{"formula": "Ho2CuGe4O12", "sg": "P-1", "xc": "HSE06", "remark": "4f levels left out", "calculated least direct gap [eV]": 4.67}
{"formula": "β-CoAl", "case": "(111) surface", "xc": "r²SCAN", "work function [eV]": 4.42}
{"formula": "zirconium beryllium phosphide Zr3BeP2", "sg": "Pnma", "case": "(001) surface", "xc": "r2SCAN+rVV10", "surface energy [J/m²]": 2.06}
{"formula": "aluminum germanide AlGe", "sg": "P2_1/c", "case": "(010) surface", "xc": "r²SCAN", "remark": "perhaps lowered by a distortion", "surface energy [J/m²]": 0.64}
{"formula": "scandium iridium oxide Sc2Ir2O7", "sg": "Fd-3m", "xc": "r²SCAN", "net moment [μB per atom]": 0.18}
{"formula": "calcium silver phosphide CaAgP", "sg": "P6_3/mmc", "xc": "HSE06", "calculated least direct gap [eV]": 0.88, "calculated band gap with spin-orbit coupling [eV]": 0.81}
{"formula": "lanthanum silicide LaSi", "sg": "Cmcm", "xc": "r²SCAN", "largest atomic moment [μB]": 0.16, "magnetisation [T]": 0.00, "size of the spin polarisation at Fermi level [%]": 0.00, "lead of parallel spins over the best other order [meV per magnetic atom]": -14}
{"formula": "barium iron oxide Ba3Fe2O6", "sg": "I4/mmm", "case": "(001) surface", "xc": "r²SCAN", "adsorption energy of NH3 on a metal or metalloid ion [eV]": -0.43}